Computed values

Crystal & Symmetry & System & Functional & Remark & Result & measured \\
\hline
CrGaIr & #156 & - & DFT-r2SCAN & - & lattice constant a 4.284 Å; lattice constant c 5.310 Å; density 12.35 g/cm³; mean distance to the nearest neighbour 2.573 Å & - \\
B20 CrGe & #198 & uniaxial strain ∥ [111]: -1.5% & DFT-PBEsol & - & lattice constant a 4.689 Å; density 8.029 g/cm³; mean distance to the nearest neighbour 2.374 Å; shortest distance from Cr to its first shell of neighbours 2.354 Å; longest distance from Cr to its first shell of neighbours 2.920 Å; mean transverse strain 0.398 % & unstrained CrGe (FeSi type (B20), P213): a = 4.8 Å \\
AlAu5Mn & #123 & - & DFT-PBEsol & - & lattice constant a 4.209 Å; lattice constant c 6.784 Å; density 14.74 g/cm³; mean distance to the nearest neighbour 2.652 Å & - \\
CuGa2PtSr & #129 & +1% isotropic strain within the (001) plane & DFT-r2SCAN & - & lattice constant a 4.453 Å; lattice constant c 9.803 Å; density 8.298 g/cm³; mean distance to the nearest neighbour 2.666 Å; shortest distance from Sr to its first shell of neighbours 3.274 Å; longest distance from Sr to its first shell of neighbours 3.787 Å & - \\
Na2AlFeO4 & P2/m & - & DFT-r2SCAN & - & lattice constant a 5.109 Å; lattice constant b 2.945 Å; lattice constant c 5.551 Å; density 4.024 g/cm³; mean distance to the nearest neighbour 2.055 Å; β of the conventional cell 107.7 ° & - \\
HfPtSSe3 & #8 & - & HSE06+D3 & - & lattice constant a 12.39 Å; lattice constant b 3.671 Å; lattice constant c 6.072 Å; density 7.850 g/cm³; mean distance to the nearest neighbour 2.493 Å; β of the conventional cell 100.1 ° & - \\
Li2BaGeS3Se & Cm & - & DFT-HSE06 & - & lattice constant a 8.247 Å; lattice constant b 9.415 Å; lattice constant c 6.286 Å; density 3.557 g/cm³; mean distance to the nearest neighbour 2.420 Å; β of the conventional cell 130.2 ° & - \\
LaO4W & #15 & +2% isotropic strain within the (010) plane & DFT-r2SCAN & - & lattice constant a 7.135 Å; lattice constant b 11.36 Å; lattice constant c 5.224 Å; density 7.716 g/cm³; mean distance to the nearest neighbour 1.993 Å; shortest distance from O to its first shell of neighbours 1.860 Å & - \\
FeGa5Ta & #123 & -1.5% isotropic strain within the (001) plane & DFT-r2SCAN & - & lattice constant a 3.977 Å; lattice constant c 6.604 Å; density 9.306 g/cm³; mean distance to the nearest neighbour 2.503 Å; shortest distance from Ta to its first shell of neighbours 2.812 Å; longest distance from Ta to its first shell of neighbours 2.817 Å & - \\
In3Al2N4As & Imm2 & +0.8% biaxial strain in the (001) plane & DFT-r2SCAN & - & lattice constant a 3.453 Å; lattice constant b 3.608 Å; lattice constant c 24.89 Å; density 5.671 g/cm³; mean distance to the nearest neighbour 2.082 Å; shortest distance from In to its first shell of neighbours 2.159 Å & - \\
stannite CdCu2S4Sn & #121 & uniaxial strain ∥ [110]: -1% & DFT-HSE06 & - & lattice constant a 5.589 Å; lattice constant c 10.99 Å; density 4.708 g/cm³; mean distance to the nearest neighbour 2.374 Å; shortest distance from Sn to its first shell of neighbours 2.413 Å; longest distance from Sn to its first shell of neighbours 2.416 Å & unstrained CdCu2S4Sn (tetragonal, I-42m): a = 5.592 Å, density 4.75 g/cm³ (experimental) \\
FePtRhV & #47 & at 3 gigapascals & DFT-PBEsol & doubtful & lattice constant a 3.673 Å; lattice constant b 3.725 Å; lattice constant c 3.792 Å; density 12.96 g/cm³; mean distance to the nearest neighbour 2.616 Å; shortest distance from V to its first shell of neighbours 2.616 Å & - \\
Ag2Cu3PdSn6 & #156 & uniaxial strain ∥ [0001]: -1% & DFT-r2SCAN & - & lattice constant a 4.199 Å; lattice constant c 15.91 Å; density 8.373 g/cm³; mean distance to the nearest neighbour 2.651 Å; shortest distance from Pd to its first shell of neighbours 2.605 Å; longest distance from Pd to its first shell of neighbours 2.800 Å & - \\
ClRb & #160 & - & DFT-HSE06 & - & lattice constant a 4.599 Å; lattice constant c 24.17 Å; density 2.721 g/cm³; mean distance to the nearest neighbour 3.321 Å & ClRb (rock salt, Fm-3m): density 2.797 g/cm³ (300 K, X-ray density) \\
La5Nb2O12 & #12 & uniaxial strain ∥ [100]: +2.25% & DFT-r2SCAN & - & lattice constant a 13.27 Å; lattice constant b 6.060 Å; lattice constant c 7.791 Å; density 5.976 g/cm³; mean distance to the nearest neighbour 2.207 Å; shortest distance from La to its first shell of neighbours 2.416 Å & - \\
sigma-phase AlTa2 & - & +1.2% isotropic strain within the (001) plane & DFT-r2SCAN & - & lattice constant a 10.02 Å; lattice constant c 5.154 Å; density 12.47 g/cm³; mean distance to the nearest neighbour 2.669 Å; shortest distance from Ta to its first shell of neighbours 2.557 Å; longest distance from Ta to its first shell of neighbours 3.331 Å & unstrained AlTa2 (Nb2Al type, P42/mnm): a = 9.828, c = 5.232 Å; unstrained AlTa2 (P42/mnm): density 12.774 g/cm³ (X-ray) \\